{"compound": "trigonal ScGaS3 (scandium gallium sulfide)", "space_group": "P3c1, No. 158", "method": "HSE06", "calculated least direct gap [eV]": 2.25}
{"compound": "triclinic KNa3SiO4", "space_group": "P-1, No. 2", "method": "HSE06", "calculated least direct gap [eV]": 5.17}